Calculated properties

crystal, symmetry, case, theory, remark, result
the aqueous cleavage of the Al-O bond of Al(OH)2(H2O)-OAl(OH)2(H2O) (a cluster model of Al2O3) by H3PO4, -, "3 further explicit waters, etchant at 1 mol/L, a path on which the metal first binds the new group", ωB97M-V/C-PCM//B3LYP-D4, "this method missed its lab check; the change with temperature is unreliable; the metal has fewer neighbors than in many solids, so may react far more easily than its film; the metal may hold too few waters; ωB97M-V's barriers on metals are below measured ones; forms with a further bridge, which can be much lower, were left out", log10 of the reaction rate per bond in 1/s from the Eyring equation at 80 °C with 1 M etchant 4.5; log10 of the reaction rate per bond in 1/s from the Eyring equation at 160 °C with 1 M etchant 6.0
oxidative attack of Br2 on the In–Sb bond of the InCl2(H2O)–SbH2 cluster model of InSb in water, -, "stepwise oxidation mechanism, 3 additional explicit waters, etchant concentration 1 mol/L", ωB97M-V/SMD//B3LYP-D4, "this method missed its lab check; the change with temperature is unreliable; rough, as its top isn't a saddle; the metal has fewer neighbors than in many solids, so may react far more easily than its film; the metal may hold too few waters; ωB97M-V's barriers on metals are below measured ones", largest free energy barrier at 80 °C measured from the reactants or any preceding minimum 30.0 kJ mol⁻¹; log10 of the reaction rate per bond in 1/s from the Eyring equation at 80 °C with 1 M etchant 8.4
reaction Ti(N(CH3)2)2Cl2* → Ti(N(CH3)2)2Cl* + Cl* on Si-terminated C54-TiSi2(111) precovered with 8.8 Cl per nm², -, cell cross-section 1.36 nm^2, RPBE//rev-vdW-DF2, "the surface itself rearranges; the layer rearranges into a lower form than its reference; the barrier may be too high, as the path starts above the reactants' lowest state; the saddle has no imaginary mode on a rigid slab; counts from the reactant's rearranged layer; the top may be too high, as its layer is in a higher form than the reactant's; the search may have missed a lower arrangement of the layer; may include a further rebuilding of the surface; the reactant is unbound in this method, so this means little", activation energy from the adsorbed reactant 3.28 eV
bare Si(100) p(2×2) surface with tilted dimers, -, "N atom (in C9H17HfN2; bonded to 2 C and Hf) of the adsorbed product of the step HfCp(NMe2)3 → Hf(C5H5)(NMe2)2* + NMe2*, adsorbed at an areal density of 0.85/nm²", PBEsol ΔSCF on r2SCAN+rVV10 geometries, not checked against measurements; the product may have lower forms, "N 1s core-level shift (CLS) vs. N bonded to 2 C and Hf in gas-phase CpHf(NMe2)3, averaged over 3 such atoms 0.51 eV"
the reaction Al(CH3)2Cl* → Al(CH3)2* + Cl* on Al/Ru-terminated RuAl(110), -, -, RPBE//rev-vdW-DF2, "it probably has a faster way to split; no saddle, as the path falls straight to the products", "barrier along the proposed path, relative to the adsorbed reactant 0.15 eV; Ea,app along the proposed path (gas-phase reactant as reference) -0.70 eV"
OH-terminated α-cristobalite SiO2(101) with 4.9 single Si-OH groups per nm², -, "band of the bend of OH bonded to Hf and Si (one mode per cell) at the reacting site before the step O-HfBr3* + H2O → O-HfBr2(OH)* + HBr (earlier: HfBr4 binds at O-H and loses Br as HBr), supercell cross-section 1.6 nm²", rev-vdW-DF2, such values missed their lab check in r2SCAN+rVV10, harm. freq. 1130 cm-1
H interstitial in amorphous In-Ge-O (In:Ge = 5:1), -, averaged across samples, DD-PBE0 + transition-state theory with r2SCAN prefactors, "a learned potential made the glass; the activation energy is too high, to judge by measurements on In-Ga-Zn oxides", "diffusion activation energy of the defect (charge state +1, 100–400 °C) 1.10 eV"
substitutional C on the O site near the amorphous Al2O3/bixbyite In2O3(001) interface, -, depth into In2O3 (bixbyite) from interface 1: 6.2 Å, hybrid DFT (HSE06), one site in one model; a metastable level; the defect moves or rebonds away from this site; a nearby site is lower; a lower state of another sort isn't counted; includes a wider rearrangement of the stack; an unsure charge correction; this method missed its lab check, +5/+4 ionization level above the VBM of bixbyite In2O3 1.76 eV
gas-phase conversion of Sn(CH3)4 to Sn(CH3S)(CH3)3 via protonolysis by CH3SH with release of CH4, -, -, ωB97X-D3(BJ), -, change in entropy from reactants to products at 298 K and 1 bar -7.5 J/(mol K); ΔZPE of reaction 4.6 kJ mol⁻¹
a-InGaZnO (In:Ga:Zn = 2:1:3), -, "Ga atom (bonded to 4 O; 2.90 Å from the defect) at interstitial H (charge +1; as a hydroxyl; nearest metals Zn at 2.4 Å, Zn at 2.5 Å, Zn at 2.6 Å, Ga at 2.9 Å and Zn at 3.2 Å)", DFT (r2SCAN), such values missed their lab check; a learned potential made the glass; includes a lasting rearrangement of the glass, ⁷¹Ga C_Q -6.2 MHz; asymmetry ηQ of the quadrupole coupling tensor 0.77
fivefold site of CrF3(01-12), -, "reaction Cr* + 3 F* + 3 Al(CH3)3(g) → Cr vacancy + Cr(CH3)3(g) + 3 AlF(CH3)2(g) at a top Cr atom (originally bonded to 5 F), 1.27 nm^2 surface supercell", RPBE//r2SCAN+rVV10, r2SCAN+rVV10 missed its lab check on which materials etch; includes a rearrangement of the surface; its electronic state is in doubt, overall reaction energy per atom removed 1.87 eV
polar orthorhombic Hf0.5Zr0.5O2 (space group Pca2_1) with 3.12% of the cations replaced by Sr and 6.25% by Ta, -, "stress-free, single Zr15Hf14Ta2SrO64 special quasirandom structure, collective polarization reversal through the nonpolar tetragonal intermediate", r2SCAN+rVV10, -, "average anion displacement during polarization switching, measured against the cations 0.576 Å; mean effective charge of an anion over its switching displacement -1.96 e"
"N(CH3)2 ligand loss, Mo((CH3)3CN)2(N(CH3)2)2(ads) → Mo((CH3)3CN)2(N(CH3)2)(ads) + N(CH3)2(ads), on Mo(321) with 7.8 O atoms/nm² preadsorbed", -, cell cross-section 1.67 nm^2, harmonic transition-state theory on r2SCAN+rVV10//rev-vdW-DF2, "the same calculation in rev-vdW-DF2 missed its lab check on clean surfaces' barriers; the layer rearranges into a higher form than its reference, and a lower one may exist; it may split as it lands; may be too fast, as any rise to the separated fragments isn't counted", log10 k_fwd (s⁻¹) at 200 °C 6.9; log10 k_fwd (s⁻¹) at 300 °C 8.0; log10 k_fwd (s⁻¹) at 400 °C 8.8
HfZrO4, Pc, "S on O's site, polar orthorhombic phase, Hf and Zr in alternate (001) planes, charge +3, spin 1/2, on the O site with 2 Hf and 1 Zr at a mean 2.11 Å, about C1 symmetry, nucleus: Zr with 7 O at 1.97 to 2.37 Å, 4.38 Å from the atom with the most spin", r2SCAN on HSE06 geometries, this charge is never the stable one; the isotropic part lacks core polarization; in a test radical the isotropic part was over 25% off the all-electron value, ⁹¹Zr anisotropic hyperfine coupling constant b (A∥ = a + 2b) -4.93 MHz
amorphous Si3N4 with 4.3 NH2 and 4.3 NH per nm², -, "etch step (*N)2(*NH)SiF + HCl(g) → (*N)2SiClF···*NH2 (HCl adding across the Si-N back bond (to *NH)), at the Si that starts bonded to F at 1.61, N at 1.70, N at 1.78 and N at 1.82 Å, 1.16 nm² cell", r2SCAN+rVV10, "one patch of a glass that a learned potential made; one site of one small amorphous model; the surface is metastable, as it has a lower form", "calculated Eg of the thin slab before reaction, surface states included 3.86 eV"
"V_O filled by one H in amorphous In-Sb-O, In:Sb = 5:1", -, "per-site values, averaged", hybrid DFT (HSE06), a learned potential made the glass; not checked against measurements, "reaction energy per H atom for vacancy filling by H2 gas (negative if favourable), vacancy charge 0 empty and +1 filled, EF at the conduction band minimum -0.33 eV; reaction energy per H atom for vacancy filling by H2 gas (negative if favourable), vacancy charge +2 empty and +1 filled, EF at the conduction band minimum 0.31 eV"
a-InGaZnO (In:Ga:Zn = 1:1:4), -, "Zn atom (neighbours O at 1.93, 1.94 and 2.05 Å; H at 1.86 Å; nearest metal Zn at 2.91 Å; 1.86 Å from the defect) at an O vacancy holding one H (charge +1; as H on metal; the missing O was bonded to 2 In and 2 Zn; nearest metals In at 1.9 Å, Zn at 2.0 Å, Zn at 2.2 Å, In at 3.0 Å and Ga at 3.0 Å)", DFT (r2SCAN), such values missed their lab check; a learned potential made the glass, ⁶⁷Zn C_Q 30.7 MHz; asymmetry ηQ of the quadrupole coupling tensor 0.28
pristine AlN(10-10), -, "C atom (in C2H6N; bonded to 3 H and N; C-N 1.47 Å) of the adsorbed product of the step Hf(NMe2)4 → Hf(NMe2)3* + NMe2*, adsorbed at an areal density of 1.08/nm²", PBEsol ΔSCF on r2SCAN+rVV10 geometries, not checked against measurements; the product may have lower forms, "C 1s binding-energy shift relative to gas-phase Hf(NMe2)4 (C bonded to 3 H and N), averaged over 8 atoms of this kind -0.93 eV"
an N vacancy with added 2 F near the interface of pseudomorphic Al0.25Ga0.75N on GaN(0001), -, "1.0 Å into the Al0.25Ga0.75N from interface 1, the Ga face, (0001), of GaN against Al0.25Ga0.75N", DFT (r2SCAN), one site in one model; shallow levels aren't counted, charge state stable throughout the band gap of GaN 1 e
Si–N bond cleavage in Si(NH2)(OH)2-NH2 (a silicon nitride cluster model) by OH⁻ with N(CH3)4⁺ in aqueous solution, -, "associative mechanism, 3 additional explicit waters, preformed etchant complex at 1 mol/L", r2SCAN-D4/SMD//B3LYP-D4, this method missed its lab check; ωB97M-V's Si-N barriers are far below those from measured etch rates, "largest free energy barrier at 25 °C measured from the reactants or any preceding minimum 59.3 kJ mol⁻¹; log10 k (Eyring, per bond, k in s⁻¹, 25 °C, 1 M preassociated etchant) 2.4"
"p(2×2)-reconstructed Ge(100) slab (initially adsorbate-free, tilted dimers) with F added at a surface density of 4.7 nm⁻²", -, "recoil ejection of GeF from the surface, single trajectory, recoil energy 6.046 eV, whole GeF group kicked along the outward surface normal, 3 Ge–Ge bonds to the surface, group's Ge atom 1.64 Å below the topmost atom, 1.28 nm² cell, 0 K", r2SCAN molecular dynamics, -, GeF center-of-mass kinetic energy along the surface normal at 165.71 fs 0.77 eV; GeF center-of-mass kinetic energy along the surface normal at 208.21 fs 0.58 eV
amorphous In-Zn oxide (In:Zn = 1:1), -, "In atom (bonded to 6 O; 3.84 Å from the defect) at interstitial H (charge -1; as H on metal; nearest metals Zn at 1.6 Å, In at 1.9 Å, Zn at 2.2 Å, In at 3.2 Å and In at 3.2 Å)", LAK on r2SCAN geometries, "such values missed their lab check, which had only other elements; a learned potential made the glass; usually not the lowest form at this charge", quadrupole coupling constant C_Q of ¹¹⁵In 79 MHz
reaction Ir(EtCp)(chd)* → Ir(cyclo[CH2CHCHCHCHCH])(EtCp)* + H* on Ir(111) precovered with 5.6 CO per nm², -, "1.61 nm² cell, chd: 1,3-cyclohexadiene", r2SCAN+rVV10//rev-vdW-DF2, the same calculation in rev-vdW-DF2 missed its lab check on clean surfaces' barriers; any barrier to entering the layer is left out, "apparent activation barrier, referenced to the gas-phase reactant -0.90 eV"
single Ar atom inserted into amorphous Ta2N, -, "in one cell, at the highest saddle of the easiest endless path, with nearby atoms Ta 2.42, Ta 2.44, Ta 2.51, N 2.58, N 2.59, N 2.61, Ta 2.72, Ta 3.01, Ta 3.01 Å away, without zero-point energy", DFT (r2SCAN), "not checked against measurements; a most stable site has a host atom moved to another place, and a lower one may have been missed; for H in metallic glasses such barriers are mostly above the measured ones; a learned potential made the glass", energy barrier to diffusion E_diff 5.08 eV
ferroelectric LiTaO3, R3c, "Rh on Li's site, with the pure elements as reservoirs", hybrid DFT (HSE06), an unsure finite-size correction; a hybrid suits this metal reservoir poorly; not checked against measurements, formation energy at the VBM for charge state +5 -5.70 eV
amorphous In-Ga-Zn oxide (In:Ga:Zn = 1:4:1), -, "O atom (neighbours Ga at 1.88 Å (which has 4 O), Ga at 1.95 Å (5 O), Ga at 1.95 Å (4 O); 3.85 Å from the defect) at an O vacancy (charge 0; the missing O was bonded to 2 Ga and 1 Zn; nearest metals Ga at 1.5 Å, Ga at 1.6 Å, Zn at 2.7 Å, Ga at 3.0 Å and Ga at 3.5 Å), 1 eV broadening, energy scale calibrated to ZnO's measured peak", r2SCAN with a full core hole, such values missed their lab check; a learned potential made the glass, leading-edge position of the O K-edge XAS at σ_abs = 0.25 Mb 532.86 eV; center of mass of the O K-edge XAS spectrum between 528 and 548 eV 538.39 eV; position of the 1st of 2 absorption peaks at the O K edge 534.2 eV; photon energy of O K-edge absorption peak 2 of 2 544.8 eV
the reactant complex of the gas-phase oxidative addition MoHCp(CO)2 + CH3CH2I → MoH(C2H5)CpI(CO)2, -, singlet, PBE0-D3(BJ)//ωB97X-D3(BJ), not checked against measurements, H − H(separated reactants) at 298 K -112.8 kJ mol⁻¹
bare (001) surface of monoclinic HfO2, -, "surface O atom (bonded to 2 Hf, and to Si of the adsorbate; 0.1 Å above the adsorbate-free surface's top heavy atom) beside reacted SiMe3(NHSiMe3) (split into C3H10NSi (on Hf) and C3H9Si (on O)), adsorbed at an areal density of 0.95/nm²", r2SCAN ΔSCF on r2SCAN+rVV10 geometries, "its lab check passed, but had no case like this; the surface is metastable, as it has a lower form; other products may be lower", BE(O 1s) relative to E_vac of the surface prior to adsorption (single-line experimental calibration) 536.93 eV; O 1s binding energy shift relative to the substrate peak 0.88 eV; initial-state O 1s chemical shift referenced to the substrate signal 0.40 eV; final-state (screening) contribution to the O 1s binding energy shift from the substrate line 0.48 eV
amorphous In-Ga-Zn oxide (In:Ga:Zn = 1:3:6), -, "Zn atom (bonded to 5 O at 2.01 to 2.19 Å), defect-free, quenched sample 5", HSE06 on r2SCAN geometries, such values missed their lab check; a learned potential made the glass, ⁶⁷Zn C_Q 12.9 MHz
3C-SiC, F-43m, "interstitial C, net spin 1 μB at charge +1 and 2 μB at charge 0", DD-r2SCAN, a lower electronic state was found; the spin is unsure; such values missed their lab check, "vertical emission energy for radiative capture of an electron by the defect in charge state +1 0.28 eV; vertical excitation energy from the defect level to the CBM, initial charge state 0 1.38 eV; photon energy of vertical emission on hole capture at charge 0, if radiative 1.22 eV; vertical optical transition energy for hole ionization at q = +1 2.32 eV"
"freestanding (011)-oriented ZrO2 thin film 8 cation layers thick, cut from the ferroelectric orthorhombic Pca2_1 phase", -, "polar direction c, strained -1.5% along both in-plane directions, compensating ions added per 37 Å² cell: 1 OH⁻ on the positive side, 1 H⁺ on the negative side", r2SCAN+rVV10, not checked against measurements; the bare film is only metastable, formation energy per pair of surface charges from the clean film and H2O (negative when energetically favoured) -3.549 eV
a Si dangling bond (backed by two O and one Si) near the interface of SiO2 on Si0.75Ge0.25(110) strained to Si, -, "1.4 Å into the amorphous SiO2 from interface 1, total charge 0, reaction: Si• + H2S → Si-SH + H", LC-ωPBE, "one path at one site in one model; the bonds that change differ from those named; the released atom ends up bonded, not free; an end point may not be fully relaxed; more than one step, with one saddle converged; not checked against measurements", activation energy of the reverse reaction 1.73 eV